Relaxed structures from a DFT study of the aqueous cleavage of the Si-Si bond of SiH-Si at a corner of a ten-atom cage cut from silicon and capped with H, as on a (111) face (a cluster model of silicon) by water (helped by NH3); 3 further explicit waters

They can include metastable forms and fragments. Learned potentials proposed many of the starting structures.

The reactants' complex (27 H, 1 N, 4 O and 10 Si atoms, singlet), relaxed in B3LYP-D4 in a continuum of water:
42
pbc="F F F"
Si 1.93 -2.629 -3.249
Si 1.787 -3.739 -1.185
Si -0.465 -3.953 -0.559
Si -1.448 -1.828 -0.383
Si -1.31 -0.762 -2.469
Si 0.942 -0.506 -3.082
Si 2.05 0.755 -1.442
Si 1.945 -0.352 0.624
Si 2.925 -2.477 0.434
Si -0.304 -0.59 1.251
O -3.388 2.384 2.731
N 1.144 2.633 3.298
O -3.928 1.607 0.061
O -1.001 3.681 2.015
O -1.616 2.955 -0.55
H 3.359 -2.493 -3.647
H 1.236 -3.424 -4.301
H 2.409 -5.09 -1.297
H -0.557 -4.664 0.747
H -1.195 -4.765 -1.573
H -2.881 -1.967 0.01
H -2.014 -1.586 -3.491
H -1.977 0.568 -2.417
H 1.029 0.193 -4.398
H 3.47 0.974 -1.836
H 1.399 2.09 -1.321
H 2.678 0.442 1.652
H 4.358 -2.339 0.049
H 2.871 -3.173 1.75
H -0.385 -1.304 2.557
H -0.933 0.744 1.419
H -2.548 2.861 2.55
H -3.657 2.053 1.847
H 1.484 3.249 4.04
H 1.939 2.446 2.683
H 0.906 1.742 3.743
H -3.836 0.653 -0.077
H -3.074 2 -0.246
H -0.184 3.302 2.487
H -0.97 4.638 2.159
H -0.879 2.457 -0.935
H -1.31 3.215 0.354

The products' complex (27 H, 1 N, 4 O and 10 Si atoms, singlet), relaxed in B3LYP-D4 in a continuum of water:
42
pbc="F F F"
Si 1.172 -0.038 1.726
Si 2.037 1.313 0.011
Si 3.984 0.291 -0.804
Si 3.569 -1.871 -1.625
Si 2.486 -3.166 0.008
Si 0.556 -2.121 0.837
Si -1.076 -1.874 -0.85
Si -1.514 0.404 -1.305
Si 0.474 1.604 -1.733
Si 2.353 -1.834 -3.631
O -4.733 2.04 -0.219
N -2.976 -0.042 2.281
O -2.379 2.335 3.747
O -1.57 3.231 1.298
O -2.26 1.056 -0.021
H 2.217 -0.236 2.771
H 0.007 0.617 2.379
H 2.411 2.641 0.58
H 4.581 1.125 -1.886
H 4.993 0.188 0.289
H 4.882 -2.511 -1.935
H 2.137 -4.497 -0.563
H 3.441 -3.397 1.131
H 0.01 -2.974 1.936
H -0.668 -2.664 -2.045
H -2.334 -2.493 -0.334
H -2.355 0.459 -2.547
H 1.124 1.242 -3.024
H 0.153 3.061 -1.809
H 0.986 -1.299 -3.43
H 3.047 -0.989 -4.64
H -3.814 1.65 -0.183
H -2.421 -0.862 2.545
H -2.681 0.319 1.309
H -3.968 -0.297 2.282
H -2.807 0.727 2.964
H -1.615 2.259 4.338
H -5.288 1.331 -0.576
H -0.611 3.352 1.242
H -1.771 2.41 0.752
H -2.021 2.728 2.909
H 2.24 -3.215 -4.175

An intermediate (27 H, 1 N, 4 O and 10 Si atoms, singlet), relaxed in B3LYP-D4 in a continuum of water:
42
pbc="F F F"
Si 0.252 -2.749 -0.086
Si 0.37 -2.372 2.223
Si -1.694 -2.926 3.195
Si -3.31 -1.472 2.324
Si -3.496 -2.051 0.061
Si -1.483 -1.466 -0.996
Si -1.022 0.828 -0.76
Si 0.199 1.461 1.133
Si 0.984 -0.142 2.646
Si -2.333 0.674 2.384
O 2.316 2.473 -3.886
N 1.457 3.898 -1.616
O 3.2 0.136 -0.72
O 1.67 2.108 0.454
O 2.067 -0.214 -3.234
H 1.552 -2.411 -0.733
H 0.001 -4.197 -0.35
H 1.439 -3.252 2.792
H -1.576 -2.769 4.676
H -1.989 -4.368 2.947
H -4.621 -1.759 2.995
H -3.775 -3.501 -0.163
H -4.608 -1.301 -0.595
H -1.577 -1.767 -2.459
H -0.289 1.22 -2.011
H -2.312 1.575 -0.833
H -0.28 2.725 1.754
H 0.573 0.208 4.037
H 2.485 -0.143 2.679
H -3.488 1.548 1.93
H -2.358 0.966 3.873
H 2.251 1.419 0.046
H 2.205 1.509 -3.715
H 1.756 3.394 -2.487
H 2.048 4.723 -1.474
H 0.483 4.202 -1.716
H 2.791 -0.055 -1.595
H 3.11 -0.69 -0.221
H 1.541 3.245 -0.786
H 1.793 2.649 -4.682
H 2.527 -0.845 -3.811
H 1.143 -0.514 -3.218
